Simulation summary

Task: estimate the PBEsol result for perovskite SrHfO3 with 1 Y for Hf and 1 F for O in 8 formula units (lowest arrangement found, stress-free, space group P1, pseudocubic axes a ≤ b ≤ c) (remark: the same calculation in r2SCAN+rVV10 missed its lab check).
Answer: frequency of the a-polarised soft phonon 190 cm-1, soft-mode frequency ω_s in the b direction 198 cm-1, wavenumber of the soft transverse optical phonon polarised along c 133 cm-1, soft-mode dielectric strength normalised to the sum over all polar phonons (E ∥ a) 0.14, b-axis soft-mode contribution normalized to the b-axis ionic dielectric constant 0.09 and soft-mode fraction of the ionic dielectric tensor component ε_ion,cc 0.13

Q: What does r²SCAN+rVV10 give for anatase-phase TiO2 with 2 In substituted for Ti and 2 H inserted interstitially in a cell of 8 formula units (energetically preferred among sampled configurations, mechanically free, P1 structure, axes a ≤ b of the anatase parent cell) (remark: this method missed its lab check)?
A: The frequency of the a-polarised soft phonon is 254 cm-1, the soft-mode frequency ω_s in the b direction is 118 cm-1, the wavenumber of the soft transverse optical phonon polarised along c is 210 cm-1, the soft-mode dielectric strength normalised to the sum over all polar phonons (E ∥ a) is 0.32, the b-axis soft-mode contribution normalized to the b-axis ionic dielectric constant is 0.45 and the soft-mode fraction of the ionic dielectric tensor component ε_ion,cc is 0.18.